gas-phase dissociative electron attachment e⁻ + GaMe2(PH3) → GaMe(PH3)⁻ + CH3 by r2SCAN-D4//ωB97X-D3(BJ) (remark: not checked against measurements; a structure keeps a stray imaginary mode) => thermochemical threshold energy at 0 K 1.43 eV